Calculations on neutral antisite Ta on the Nb sublattice (site 3 of 4) in ordered Ta0.125Nb0.875P in Cmm2, orthorhombic (32-atom cell, μ_i = μ_i(pure element)) with PBEsol yield a defect formation energy of 0.15 eV.
Calculations on a Ge atom occupying an As lattice site in YFe4As2 in P4_2/mnm, tetragonal (substitution level 1/8) with r2SCAN (remark: doubtful) yield a net μ_spin per cell of 42.78 μ_B.
With PBEsol, we obtain for a (10-10) surface slab of MgIr2Sn2 (~12 Å thick, indexed on the ordered crystal's axes, outermost Ir replaced by Co) a ⟨d_NN⟩ of 2.613 Å, a distance between the outermost atomic planes of 10.24 Å and a distance from a substituent to the closest unsubstituted atom of the slab of 2.492 Å.
With PBEsol, we obtain for KAuS3 in C2/c a formation enthalpy of -0.45 eV atom⁻¹.
Calculations on neutral antisite Hg on the S sublattice (next to 2 Hg) in CdHg5S6 in P1, triclinic (24 atoms/cell) with N12-SX yield a computed maximum gap around the Fermi energy of 1.099 eV and a computed E_LUMO − E_HOMO of 1.099 eV.
Calculations on a Mo atom occupying a W lattice site (next to 6 S) in NbW3S6Se2 in Imm2, orthorhombic (substitution level 1/6) with r2SCAN+D3(BJ) yield a substitution energy E_sub of -0.21 eV.
Calculations on the (100) surface of ordered In0.2Al0.8As0.6Sb0.4 in Imm2, orthorhombic (8.4-Å-thick slab) with SCAN yield an EA of 4.10 eV.
Calculations on the (001) surface of Ru2ZnO6 in P4_2/mnm, tetragonal (9.1-Å-thick slab) with r2SCAN yield an E_surf of 1.21 J/m².